[rev-vdW-DF2] Ga₅Al₂SbAs₆ (R3m), +1% uniaxial strain along [11-20]: theoretical band-gap energy = 0.00 eV
[vdW-DF-cx] Hg₄ZnS₅ (I-4m2), +1% uniaxial strain along [100], other dimensions held: total energy per atom referenced to zero strain = 0.744 meV/atom, uniaxial stress σ (positive in tension) = 0.984 GPa
[rev-vdW-DF2] r-BN (R3m), -1.5% uniaxial strain along [11-20]: total energy per atom referenced to zero strain = 5.457 meV/atom, uniaxial stress σ (positive in tension) = -13.09 GPa
[GGA-PBEsol] CdZnSi2SbP3 (P1), at 8 GPa: theoretical minimum direct band gap = 0.755 eV
[LDA] Al₄NP₂As (P-4m2): volume = 17.4 Å³ per atom
[r²SCAN] Pb3ZnSe4 (P4/mmm) (remark: doubtful: the gap is so narrow that the bands may be inverted): m_h* (harmonic average over directions) = 0.133 m₀
[WC] LaCo₂Si₂ (I4/mmm), on the lattice of LaOs2Si2: theoretical band-gap energy = 0.00 eV
[GW (G0W0 from r2SCAN)] B₂NP (P-4m2): theoretical minimum direct band gap = 2.417 eV
[r²SCAN] Ca2PdAu (Fm-3m), -0.5% biaxial strain in the (110) plane: DOS within ~0.2 eV of E_F = 0.462 states/eV per atom, avg. Fermi velocity v_F = 7.014 10⁵ m/s, total energy per atom referenced to zero strain = 0.330 meV/atom, average in-plane stress (tensile positive) = -0.474 GPa
[GGA-PBEsol] ScWN3 (Pmc21): bulk modulus B_0 = 187 GPa
[r²SCAN] NiTe (R3m) (remark: without LO-TO splitting): highest optical phonon frequency at Γ = 236 1/cm
[GGA-PBEsol] MgTiIrGa (F-43m): m_h* (harmonic average over directions) = 0.707 m₀, Voigt–Reuss–Hill shear modulus = 60.87 GPa, VRH Young's modulus = 162.2 GPa, C11 = 190.9 GPa, C12 = 146.5 GPa